1. Ge7C (P3m1): PET-OMat-S (machine-learned potential) formation energy per atom 0.3 eV atom⁻¹
2. Fe2Co3Pt (Cmmm): EAM (force field) average volume per atom 11 Å3/atom
3. MoZrN2 (Pnnm), with the lattice vectors of MoRuN2: PBE theoretical band gap 0.0 eV
4. Al3As2Sb (P3m1), (0001) in-plane biaxial strain of -0.5%: PBEsol mh* (harmonic average over directions) 0.270 m_e, energy difference ΔE with respect to the unstrained lattice 0.584 meV atom⁻¹, ⟨σ∥⟩ (tension positive) -0.716 GPa